First-principles data

Within PET-OMat-S (machine-learned potential), Ru4Co9Cu (P3m1) is found to have a bulk modulus of 194 GPa.

Sn₃SSe₅ (P31m) was studied in rev-vdW-DF2, where its bulk modulus equals 33 GPa.

Ca₂Au₃Zn₆ (P-62m) was studied in PBEsol, where its bulk modulus equals 69 GPa.

CoPtSi (F-43m) was studied in MACE-MPA-0 (machine-learned potential), where its bulk modulus equals 181 GPa.